Zn4CdSe3Te2 (No. 160) by Stillinger-Weber (force field) => volume per atom 26 Å^3/atom